DFT results

cubic ZnCu (Pm-3m, no. 221), (110) cleavage, cut between atomic planes 2.06 Å apart, with Cu and Zn outermost on both sides by r2SCAN => traction at a rigid opening displacement of 1.05 Å 14.6 GPa, traction at a rigid opening displacement of 1.4 Å 10.0 GPa, traction at a rigid opening displacement of 1.9 Å 4.43 GPa, traction at a rigid opening displacement of 2.6 Å 1.56 GPa, traction at a rigid opening displacement of 3.6 Å 0.55 GPa
F⁻-induced In–O bond scission in the In2O3 model cluster InCl2(H2O)-OIn(OH)2(H2O) in water, 3 further explicit waters, etchant at 1 mol/L, a path on which the metal first binds the new group by ωB97M-V/C-PCM//B3LYP-D4 (remark: this method missed its lab check; the metal has fewer neighbors than in many solids, so may react far more easily than its film; the metal may hold too few waters; ωB97M-V's barriers on metals are below measured ones; forms with a further bridge, which can be much lower, were left out) => ΔG‡ at 25 °C (maximum rise in G from the reactants or any prior minimum) 50.9 kJ/mol, log₁₀(k_TST/s⁻¹) per bond (25 °C, [etchant] = 1 M) 3.9
diamond (C), interstitial Li, neutral, 1 unpaired electron by r2SCAN => Li–C distance (5th nearest C atom) 1.79 Å, k_stretch(Li–C) for the 5th nearest C 8.4 eV/Å², distance from Li to each of its 6th through 7th closest C neighbors 1.84 Å, bond-stretching force constant k between Li and its 6th through 7th closest C atoms 6.7 eV/Å², distance from Li to each of its 8th through 9th closest C neighbors 1.86 Å, bond-stretching force constant k between Li and its 8th through 9th closest C atoms 5.9 eV/Å²
amorphous phase of In-Ga-Zn-O with 1:3:6 cation stoichiometry, Zn atom (bonded to 4 O; 3.29 Å from the defect) at interstitial H (charge -1; as H on metal; nearest metals Zn at 1.6 Å, Zn at 1.8 Å, Ga at 2.5 Å, Zn at 3.1 Å and Zn at 3.3 Å) by HSE06 on r2SCAN geometries (remark: such values missed their lab check; a learned potential made the glass; usually not the lowest form at this charge) => ⁶⁷Zn NMR quadrupolar coupling parameter C_Q -16.3 MHz
interstitial N at the metastable form of the coincidence interface of RuAl(110) with O-terminated α-quartz SiO2(0001), one solute atom per 1.26 nm², matched at 10:6 surface cells, rotated by 0°, SiO2 strained by 1.1% and -1% by RPBE (remark: the same calculation in r2SCAN missed its lab check; an idealized interface, with no sites tried inside the SiO2; the partner has distorted; the clean interface may be only metastable; the host has moments that may be an artifact; the interface was relaxed in a higher electronic state; the conductor would break within itself first; the fracture surfaces are metastable; the bare oxygen-rich face may have a lower form) => free-surface minus interface segregation energy per solute atom (Rice-Wang, negative = embrittling), with the solute on the RuAl fracture surface -0.25 eV
(101) surface of α-cristobalite SiO2 with a single-silanol density of 4.9 nm⁻², surface O atom (bonded to H and Si, and to Hf of the adsorbate; level with the adsorbate-free surface's top heavy atom) beside the adsorbed product of the step O-Hf(NEt2)3* + H → O-Hf(NEt2)2* + HNEt2 (earlier: Hf(NEt2)4 binds at O-H and loses NEt2 as HNEt2), coverage 0.61 per nm² by r2SCAN+rVV10 (remark: the product may have lower forms) => bond distance R(O–H) 0.97 Å, bond distance R(O–Si) 1.65 Å, d(O–Hf_ads) 2.48 Å
Cl_O defect in a-In-Ga-Zn-O with a cation ratio of In:Ga:Zn = 4:1:1, at an O site originally bonded to Ga at 2.00 Å, Zn at 2.07 Å, In at 2.27 Å, In at 2.30 Å by HSE06 (remark: a learned potential made the glass; not checked against measurements; one site in one model) => ΔE for filling V_O with ½Cl2 (q = +2 → +1, E_F = E_CBM, negative if favorable) -1.11 eV
Hf segregated at the Σ9 (221)[1-10] symmetric tilt grain boundary in bcc Mo, substituting for Mo 0.6 Å from the boundary plane, one solute atom per 0.89 nm² by r2SCAN (remark: this method missed its lab check) => segregation energy ΔE_seg from a bulk Mo substitutional site (negative if bound) -0.05 eV
Ru (P63/mmc), ordered alloy with Sb on 1 of 16 Ru sites, neutral Ru15Sb cell of symmetry P-6m2 by PBEsol => mean lattice parameter ⟨a⟩ (host-cell basis) 2.712 Å, average lattice constant ⟨c⟩ in terms of the host cell 4.299 Å
V_O + 2H defect close to the orthorhombic Hf0.5Zr0.5O2(100)/amorphous Al2O3 interface, 0.0 Å into the amorphous Al2O3 from interface 1 by HSE06 (remark: one site in one model; this method missed its lab check) => Fermi contact coupling of 91Zr at the atom carrying the most spin, charge state -1 92.9 MHz
interstitial C near the interface between nitrided SiO2 and the polar faces of 4H-SiC, 5.6 Å into the amorphous SiO2 from interface 2, the C face, (000-1), of 4H-SiC against nitrided SiO2, bonded to 2 O + 1 Si at charge +2, bonded to 1 O + 2 Si at charge -2 by HISS (remark: one site in one model; a metastable level in HSE06; includes a wider rearrangement of the stack; the same calculation in HSE06 missed its lab check) => defect level (+1/0) above E_V of 4H-SiC 1.19 eV
orthorhombic ZrSi2 (Cmcm, no. 63), vacancy-assisted La migration, on Si's site, paired with a vacancy of Si, axes c < a < b by r2SCAN => Bader atomic charge of lanthanum in the transition-state configuration 1.02 e, transition-state lanthanum magnetic moment 0 Bohr magnetons, relaxation volume at the saddle point 15.8 Å3, minimum La-Zr distance at the transition state 2.87 Å, minimum La-Si distance at the transition state 2.88 Å
zinc-blende GaAs (F-43m), Te on As's site next to a vacancy of As, net spin 1 μB at charge +1 and 0 μB at charge 0 by r2SCAN (remark: one charge is never the lowest (negative U); from an extrapolated curve; such values missed their lab check) => energy released on relaxing charge state +1 from the equilibrium geometry of charge state 0 to its own 0.37 eV
zero-bias MIM junction of FE ZrO2(001) (Pca2_1) with W(110) on both sides, 8 cation planes thick, bcc W strained to fit the film, abrupt single-domain model, polarization counted from cubic fluorite, with 1/2 O added for each outermost cation at its top interface, polarized toward the top interface, at the interface that the polarization points toward by r2SCAN+rVV10 (remark: not checked against measurements; the film reconstructed here) => areal density of O(film)–W(electrode) contacts 20.0 per nm², d_min(O_film–W_electrode) 2.04 Å, average contact length d_avg from oxygen in the film to tungsten in the electrode 2.17 Å, areal density of Zr(film)–W(electrode) contacts 26.3 per nm², d_min(Zr_film–W_electrode) 2.90 Å, average contact length d_avg from zirconium in the film to tungsten in the electrode 3.31 Å
ZnO (wurtzite), Al content 4.17% of cation sites, compensating cation vacancies 2.08% of cation sites, stress-free, one quasi-random Zn45Al2O48 cell, single domain by PBEsol (remark: the same calculation in r2SCAN+rVV10 missed its lab check; the gap is narrow, which makes responses unsure) => d33 12.1 pm/V, d31 -5.9 pm/V, d15 -13.5 pm/V, thin-film piezoelectric coefficient d33,f along c, substrate-clamped 6.27 pm/V
WF6 adsorbed on bare Ge(111), with adatoms and rest atoms (2×2), coverage 0.60 per nm², intact by rev-vdW-DF2//r2SCAN+rVV10 (remark: the same calculation in r2SCAN+rVV10 missed its lab check) => adsorption energy (negative if bound) -0.38 eV